Simulation summary

NaYCd2Te2Se2 (space group P-3m1) / G0W0 from r²SCAN (with r²SCAN's spin-orbit coupling added) / theoretical least direct gap by G0W0 with spin-orbit coupling 2.43 eV / theoretical excess of the least direct gap over the band gap by G0W0 with spin-orbit coupling 0.04 eV
LiCd3 (space group Pm-3m), (221) surface / LDA / surface energy 0.76 J/m²
O$_{3}$SiTl$_{2}$ (space group Cmc2$_{1}$) / r²SCAN / volume 18.0 Å³ per atom
Bi$_{4}$CsHf$_{3}$Sb (space group P3m1) / r²SCAN / formation energy -0.35 eV per atom
BaGe$_{4}$Hf$_{4}$O$_{20}$Sr$_{3}$ (space group P2) / r²SCAN / shear modulus 41 GPa / Young's modulus 109 GPa
B$_{2}$Mg$_{2}$N (space group R$\bar{3}$m) / r²SCAN / magnetic moment 0.00 μB per atom
AgBa$_{2}$P (space group Fm$\bar{3}$m) / r²SCAN+rVV10 / density 5.64 g/cm³ / cohesive energy 3.58 eV/atom
Ni3InGa2 (space group P6/mmm) / a learned potential, on a structure that the potential relaxed and DFT didn't / volume by a learned potential, on a structure that it relaxed and DFT didn't 14.84 Å³ per atom / formation energy by a learned potential, on a structure that it relaxed and DFT didn't -0.375 eV per atom / energy above rivals by a learned potential, on a structure that it relaxed and DFT didn't 29 meV per atom
Cs6Ta5ReOCl2F32 (space group P1) / r²SCAN+rVV10 / theoretical band gap 1.59 eV
Y2W3O12 (space group C2/c), temperature: 300 / Boltzmann equation in PET-MAD, on a structure that the potential relaxed and DFT didn't / share of the lattice thermal conductivity that is tunnelling between modes at 300 K by the Boltzmann equation in a learned potential 35.43 % / share of the heat-carrying phonons' scattering that is by four-phonon collisions at 300 K by the Boltzmann equation in a learned potential 9.8 % / free path beyond which half of the heat is carried at 300 K by the Boltzmann equation in a learned potential 4.4 nm / lattice thermal conductivity along a at 300 K by the Boltzmann equation in a learned potential 1.36 W/(m K) / lattice thermal conductivity along b at 300 K by the Boltzmann equation in a learned potential 1.37 W/(m K) / lattice thermal conductivity along c at 300 K by the Boltzmann equation in a learned potential 1.30 W/(m K)
(11$\bar{2}$0) RuSc$_{2}$Tc$_{3}$ surface (space group P6$_{3}$/mmc) / r²SCAN / work function 4.06 eV
AsGeLiO$_{5}$ (space group P$\bar{1}$) / r²SCAN / bulk modulus 86 GPa
Ba$_{12}$CoHf$_{10}$NbO$_{36}$ (space group R3m) / r²SCAN+rVV10 / theoretical band gap 1.94 eV
CsKZn2As2 (space group P-3m1), wavelength: 630, thickness: 600, diameter: 10, bias: 0.5, gap: HSE06, bands: semilocal / AMSET (on r²SCAN's bands) / mobility of electrons in the photodiode 320.4 cm²/(V s) / mobility of holes in the photodiode 99.6 cm²/(V s)
O$_{3}$PbRb$_{2}$ (space group C2/m) / r²SCAN / theoretical band gap 1.26 eV
(102) GeN$_{4}$TiZn$_{2}$ surface (space group I$\bar{4}$) / r²SCAN / surface energy 1.90 J/m²
Gd$_{9}$O$_{28}$TaTi$_{6}$ (space group P1) / HSE / theoretical band gap 4.55 eV
BaCu$_{3}$LaSb$_{4}$Th (space group P1) / phonons at Γ and the response to a field (r²SCAN+rVV10) / static permittivity, as AMSET was given it 28.2 / polar phonon's effective energy 15 meV
Pd$_{6}$YZr (space group Fm$\bar{3}$m) / r²SCAN / density 10.30 g/cm³ / energy above competing phases 6 meV/atom / cohesive energy 5.18 eV/atom / states at Fermi level 0.14 per eV per atom
TiP-type hafnium monophosphide / r²SCAN / root-mean-square Fermi velocity 5.23 10⁵ m/s / plasma frequency along a 3.65 eV / plasma frequency along b 3.65 eV / plasma frequency along c 2.49 eV
VOF$_{3}$ (vanadyl trifluoride) (space group I4$_{1}$/a) / r²SCAN / electronic permittivity by r2SCAN 2.56
CsBaBi (space group Pnma), (001) surface / r²SCAN / surface energy 0.33 J/m²
As$_{3}$Ge$_{2}$PZn$_{2}$ (space group C2) / r²SCAN / lattice thermal conductivity in its best direction at 300 K by the Boltzmann equation in r2SCAN 19.68 W/(m K)
B$_{4}$Ba$_{3}$Be$_{4}$O$_{21}$Si$_{4}$ (space group P2$_{1}$) / r²SCAN / bulk modulus 115 GPa